RPBE//rev-vdW-DF2 gives SiH2I2(ads) → SiH2I(ads) + I(ads) on CoSi2(111) (Si termination, Co precoverage 5.4 nm⁻²) (A = 1.12 nm²) (remark: not checked against measurements; an adsorbed state may be short-lived; it may split as it lands) a reaction energy (each species adsorbed separately) of -1.30 eV.
optB88-vdW//rev-vdW-DF2 gives the reaction SiH2Cl2* → SiH2Cl* + Cl* on Ru/Si-terminated CsCl-type RuSi(110) with 6.2 CO per nm² preadsorbed (A = 0.97 nm²) (remark: not checked against measurements; the surface itself rearranges) a reaction energy (each species adsorbed separately) of -0.11 eV.
r2SCAN+rVV10//rev-vdW-DF2 gives the dissociation of adsorbed CH2CH to adsorbed CH2 and CH on Sc/Si-terminated ScSi(010) (c < a < b setting) (remark: not checked against measurements) a reaction energy (each species adsorbed separately) of 0.49 eV.
HSE06-D3(BJ)//r2SCAN+rVV10 predicts that the reaction C2H5* → H* + C2H4(g) (β-hydride elimination; the group's β H atom goes to a surface N atom that is three or more bonds from its site) at two bonded surface atoms (In-C2H5 and N-H) on otherwise unpassivated InN(10-10) surface (surface supercell of 1.61 nm²) (remark: not checked against measurements; its electronic state is in doubt) has a reaction energy (to the adsorbed products, before desorption) of 0.22 eV and a desorption energy of the gaseous product of 0.55 eV.
rev-vdW-DF2 predicts that the reaction HCOOH* → COOH* + H* on Rh(111) precovered with 1.3 hfac per nm² (1.57 nm² cell, hfac: hexafluoroacetylacetonate) (remark: not checked against measurements) has a reaction energy (each species adsorbed separately) of -0.62 eV.
optB88-vdW//rev-vdW-DF2 predicts that cyclo[CH2CH2CH2CH2CH]* + * → cyclo[CH2CH2CH2CHCH]* + H* over Ir(100) (remark: not checked against measurements) has a reaction energy (each species adsorbed separately) of -0.60 eV.
optB88-vdW//rev-vdW-DF2 gives the dissociation of Mo(NH3)(PF3)3* into Mo(PF3)3* and NH3* on Mo/N-terminated β-Mo2N(001) (remark: this method puts whole depositions too far uphill; the program warned about an electronic state) a reaction energy (each species adsorbed separately) of -0.40 eV.
rev-vdW-DF2//r2SCAN+rVV10 gives the etch step (*N)2SiF2 + HF(g) + NH3(g) → (*N)SiF3 + *NH + NH3(g) (HF breaking the Si-N back bond, with NH3 as the proton's relay; once the site has reacted with 1 HF) on amorphous Si3N4 with 4.3 NH2 and 4.3 NH per nm² (at the Si that starts bonded to F at 1.59, F at 1.60, N at 1.71 and N at 1.73 Å, whose 1.71 Å bond breaks, 1.16 nm² cell) (remark: not checked against measurements; its edge-sharing tetrahedra may be unusually reactive; one patch of a glass that a learned potential made; one site of one small amorphous model; the surface is metastable, as it has a lower form) a reaction energy (from the separated reactants to the separated products) of -0.77 eV and a reaction energy (from the separated reactants to the adsorbed products, before desorption) of -1.05 eV.
PBE0-D3(BJ) on r2SCAN+rVV10 geometries predicts that the reaction Se-Se + HCl → Se-Cl + H-Se of one molecule with one Se-Se bond in amorphous phase of As2Se3 (at a representative 2.33 Å bond whose attacked Se binds 1 Se and 1 As and whose leaving Se binds 1 Se and 1 As at 108° to the bond) (remark: the same calculation in r2SCAN+rVV10 missed its lab check on reaction energies; a learned potential made the glass; includes a settling of the glass itself) has a reaction energy (from the free gas and the empty glass, negative if favourable) of 0.19 eV.
r2SCAN+rVV10 predicts that the reaction Hf-N + H2 → Hf-H + H-N of one molecule with one Hf-N bond in amorphous phase of Hf2Si2O5N2 (single bond of length 2.05 Å chosen for a low saddle-point energy, nearest neighbours 4 O and 1 N for the attacked Hf, 1 Si and 2 Hf for the leaving N, angles to the bond at the latter 99° and 122°) (remark: this method missed its lab check on reaction energies; a learned potential made the glass; other bonds change too; the search is unsure in glasses with a metal; the attacked bond doesn't fully break) has a reaction energy (from the free gas and the empty glass, negative if favourable) of 0.04 eV.
optB88-vdW//rev-vdW-DF2 predicts that the dissociation of adsorbed C2H5 to adsorbed CH3 and CH2 on Si-terminated HfSi(210) (lattice constants b < c < a) (remark: not checked against measurements) has a reaction energy (each species adsorbed separately) of -0.01 eV.
RPBE//r2SCAN+rVV10 predicts that the etch step (*Ge)(*Si)GeF2 + H(g) → (*Si)GeHF2 + *Ge• (H• breaking the Ge-Ge back bond; once the site has reacted with 1 F2) on Si0.5Ge0.5(100)-(2×1):F (one F per dimer atom) (at a site with one Ge that starts bonded to F at 1.72, F at 1.78, Si at 2.40 and Ge at 2.43 Å, whose 2.43 Å bond breaks, 1.22 nm² cell) (remark: not checked against measurements; one random arrangement of the alloy) has a reaction energy (from the separated reactants to the product) of -1.05 eV and a reaction energy (from the separated reactants to the product, at the best site found) of -1.21 eV.
optB88-vdW//rev-vdW-DF2 gives the reaction N2O* → NO* + N* on Ru(0001) precovered with 1.3 hfac per nm² (1.59 nm² cell, hfac: hexafluoroacetylacetonate) (remark: not checked against measurements) a reaction energy (each species adsorbed separately) of -2.30 eV.
HSE06-D3(BJ)//r2SCAN+rVV10 with a CCSD(T) cluster correction predicts that the reaction O-SiH3* + OH → O-SiH2(OH)* + H (ligand's substitution by a radical; following O-H* + SiH3(NiPr2) → O-SiH3* + HNiPr2; the grafted Si is bonded to one O of the surface) on α-cristobalite SiO2(101) at a hydroxyl coverage of 4.9 nm⁻² (one OH per silanol Si) (simulation cell of area 1.63 nm²) (remark: not checked against measurements) has a reaction energy (from the separated reactants to the separated products) of -2.01 eV, a reaction energy (from the separated reactants to the adsorbed products, before desorption) of -2.05 eV and a desorption energy of the gaseous product of 0.04 eV.
r2SCAN+rVV10//rev-vdW-DF2 gives the reaction MoCp2* → Mo(cyclo[CCHCHCHCH])(Cp)* + H* on Mo(111) (remark: this method puts whole depositions too far uphill; an adsorbate's ring lies on the surface, and has nearly left its metal) a reaction energy (each species adsorbed separately) of -0.42 eV.
r2SCAN+rVV10//rev-vdW-DF2 predicts that the elementary step SiH2I2* → SiH2I* + I* on CoSi(100) (Co/Si termination, Si precoverage 13.7 nm⁻²) (A = 1.17 nm²) (remark: not checked against measurements; the slab's lower magnetic state isn't used) has a reaction energy (each species adsorbed separately) of -1.24 eV.
optB88-vdW//rev-vdW-DF2 gives the reaction Zr(CH3O)(MeCp)2(CH3)* + H* → Zr(MeCp)2(CH3)* + CH3OH* on Al-terminated D023-ZrAl3(110) (remark: this method puts whole depositions too far uphill) a reaction energy (each species adsorbed separately) of 0.87 eV.
r2SCAN+rVV10 gives the reaction Ge-Ge + HF → Ge-F + H-Ge of one molecule with one Ge-Ge bond in amorphous GeSe (at one 2.5 Å bond picked for a low product, with the attacked Ge bonded to 3 Se and 1 Ge, and the leaving Ge to 4 Ge at angles of 82°, 107° and 112° to the bond) (remark: this method missed its lab check on reaction energies; a learned potential made the glass) a reaction energy (from the free gas and the empty glass, negative if favourable) of -0.21 eV.
RPBE//rev-vdW-DF2 gives AlHCl(ads) → AlH(ads) + Cl(ads) on Al/Cu-terminated η2-CuAl(001) in the b < c < a axis setting (remark: this method puts whole depositions too far uphill) a reaction energy (each species adsorbed separately) of 0.02 eV.
optB88-vdW//rev-vdW-DF2 predicts that the reaction Mo(cyclo[CCHCHCHCH])(Cp)* → Mo(Cp)* + cyclo[CCHCHCHCH]* on Si-terminated hexagonal MoSi2(10-11) (remark: this method puts whole depositions too far uphill) has a reaction energy (each species adsorbed separately) of -0.34 eV.
optB88-vdW//rev-vdW-DF2 predicts that CH3CH2CH2CH2* dissociating to CH3CH2CH2CH* + H* on Al/Cu-terminated θ-CuAl2(101) (remark: not checked against measurements) has a reaction energy (each species adsorbed separately) of 0.60 eV.
r2SCAN+rVV10//rev-vdW-DF2 predicts that the reaction Ta(CH3OH)(CH3O)3(NH2)* → Ta(CH3O)3(NH2)* + CH3OH* on N-terminated ε-TaN(10-11) (remark: this method puts whole depositions too far uphill) has a reaction energy (each species adsorbed separately) of -0.90 eV.
r2SCAN+rVV10 gives the reaction Hf-O + HBr → Hf-Br + H-O of one molecule with one Hf-O bond in amorphous phase of HfSiO4 (scission of one 1.95 Å bond chosen for its low-energy product, with 6 O around the attacked hafnium and 2 Hf subtending 107° at the leaving oxygen) (remark: this method missed its lab check on reaction energies; a learned potential made the glass; other bonds change too; the search is unsure in glasses with a metal; the molecule splits at another bond first; the attacked bond doesn't fully break) a reaction energy (from the free gas and the empty glass, negative if favourable) of -1.38 eV.
RPBE//rev-vdW-DF2 predicts that the reaction Si2H6* → SiH3SiH2* + H* on Si-terminated PtSi(011) (axes b < a < c) precovered with 3.8 CH2CHCH2 per nm² (A = 1.58 nm²) (remark: not checked against measurements) has a reaction energy (each species adsorbed separately) of -0.70 eV.
HSE06-D3(BJ)//r2SCAN+rVV10 gives the reaction Cl* + H* → HCl(g) (recombinative desorption) at neighbouring atoms of two dimers in one row (Ge-Cl and Ge-H) on otherwise clean Ge(001)-2×1, with one Ga atom as the first atom's partner in its dimer (2.56 nm² cell) (remark: not checked against measurements) a reaction energy (to the separated products) of 1.85 eV, a reaction energy (to the adsorbed products, before desorption) of 1.77 eV and a desorption energy of the gaseous product of 0.07 eV.
optB88-vdW//rev-vdW-DF2 predicts that the reaction HI* → H* + I* on Al/Co-terminated CoAl(110) precovered with 3.3 I per nm² (0.91 nm² cell) (remark: not checked against measurements) has a reaction energy (each species adsorbed separately) of -2.39 eV.
ωB97M-V//r2SCAN+rVV10 gives the ligand transfer F* + AlCl3 → Cl* + AlFCl2, which hands Cl to a top Mg atom (originally bonded to 5 F) on MgF2(110) facet (cell area 1.58 nm²) (remark: not checked against measurements; the ligand ends on another atom) a reaction energy (from the most strongly bound state found to the separated products) of 2.78 eV.
rev-vdW-DF2 predicts that the reaction WH2Cp2* + O* → WH2(Cp)* + cyclo[CH(O)CHCHCHCH]* on W(110) (remark: this method puts whole depositions too far uphill; an adsorbate's ring lies on the surface, and has nearly left its metal) has a reaction energy (each species adsorbed separately) of 1.22 eV.
RPBE//r2SCAN+rVV10 gives the reaction CH3* + H* → CH4(g) (recombinative desorption) at the two atoms of the upper terrace's last dimer (Si-CH3 and Si-H) on otherwise clean, 2×1-reconstructed (001) face of silicon with rebonded steps of type SB (surface supercell of 4.73 nm²) (remark: not checked against measurements; its electronic state is in doubt; the steps were kept buckled, though a level form with spins is lower in some methods) a reaction energy (to the adsorbed products, before desorption) of 1.50 eV.
r2SCAN+rVV10//rev-vdW-DF2 gives the decomposition of chemisorbed or physisorbed Hf(NH3)F to surface-bound Hf(NH2)F and H on Hf/N-terminated HfN(100) (remark: this method puts whole depositions too far uphill) a reaction energy (each species adsorbed separately) of -2.07 eV.
HSE06-D3(BJ)//r2SCAN+rVV10 gives the reaction O-H* + Zr(NEtMe)4 → O-Zr(NEtMe)3* + HNEtMe (first ligand exchange) on amorphous InGaZnO4 with 6.9 OH per nm² (1.16 nm² cell) (remark: not checked against measurements; one patch of a glass that a learned potential made) a reaction energy (from the separated reactants to the separated products, at the best site found) of -2.42 eV.
RPBE//r2SCAN+rVV10 predicts that the etch step *OH + *OH → *O + H2O(g) (H2O forming from OH and a neighbouring OH; once the site has reacted with 2 HF) on pristine rutile GeO2(110) (in-plane cell area of 1.07 nm²) (remark: not checked against measurements; sensitive to the slab's thickness; the initial surface may have a lower form) has a reaction energy (to the separated products) of 2.14 eV and a reaction energy (to the adsorbed products, before desorption) of 1.13 eV.